Calculated properties

r2SCAN run on a regular As-As bond with added 2 F near the interface of Al2O3 on As-terminated In0.5Ga0.5As(001), 1.2 Å into the In0.5Ga0.5As from interface 2, the lower As-terminated (001) face of In0.5Ga0.5As against Al2O3 (remark: one site in one model; a lower state of another sort isn't counted; the passivant doesn't stay bonded at the defect; includes a wider rearrangement of the stack; not checked against measurements) finished: passivation reaction energy relative to F₂ molecules, with the Fermi level at In₀.₅Ga₀.₅As midgap (negative if exothermic) = -7.85 eV, passivation reaction energy (negative if exothermic) from 2 HF, releasing H2 (Fermi level at mid-gap of In0.5Ga0.5As) = -2.22 eV
LAK with a full core hole on r2SCAN geometries run on amorphous In-Ga-Zn oxide (In:Ga:Zn = 1:2:1), O atom (of a hydroxyl; neighbours Ga at 1.89 Å (which has 4 O), In at 2.23 Å (6 O); H at 0.975 Å; 0.98 Å from the defect) at interstitial H (charge +1; as a hydroxyl; nearest metals Ga at 2.5 Å, In at 2.7 Å, In at 3.0 Å, Zn at 3.0 Å and Ga at 3.1 Å) (remark: such values missed their lab check; a learned potential made the glass) finished: O K-edge NEXAFS onset shift referenced to the same atom without the defect = 2.26 eV, defect-induced shift of the same atom's O K-edge absorption centroid = 1.05 eV
DLPNO-CCSD(T)/CBS//B3LYP-D4 plus ωB97M-V/SMD solvation run on Si–N bond cleavage in the silicon nitride cluster model Si(NH₂)₂(OH)-NH₂ by HF with HCl in aqueous solution, 3 further explicit waters, etchant at 1 mol/L, its parts already together, associative path (remark: this method missed its lab check) finished: ΔG(INT3, adduct) vs. separated reactants at 25 °C = -99.8 kJ/mol, G_rel (TS4, Si-F formation, 25 °C, zero at separated reactants) = -77.7 kJ/mol, ΔG(separated reactants → adduct Int4) at 25 °C = -178.5 kJ/mol, free-energy difference at 25 °C (fifth transition state, with Si–N cleavage, minus separated reactants) = -139.5 kJ/mol, ΔG(separated reactants → product complex) at 25 °C = -181.6 kJ/mol
harmonic transition-state theory on RPBE//rev-vdW-DF2 run on reaction Ta(NH3)Cp(CO)3* → Ta(NH3)Cp(CO)2* + CO* on N-terminated ε-TaN(10-11) (remark: a bond is so stretched that an adsorbate may be little more than its pieces; a pose with a barely broken bond is lower; the barrier may be too low, as DFT didn't follow the whole path) finished: log10 of the reverse rate coefficient in s⁻¹ per surface site at 300 °C, for unit coverages of the reacting species = -6.2